Calculated properties

With r2SCAN+rVV10, we obtain for 2H-WS2 (P63/mmc) with I on 6.25% of the S sites (2.3×10²¹ cm⁻³) (bulk layered crystal, periodic array of neutral dopants, at the undoped r2SCAN+rVV10 lattice, site symmetry 3m) (remark: not checked against measurements) an average distance from I to its nearest neighbors of 2.788 Å, a displacement of the I atom from its ideal lattice site of 0.40 Å and a mean NN distance d_NN of the replaced atom (undoped host) of 2.409 Å.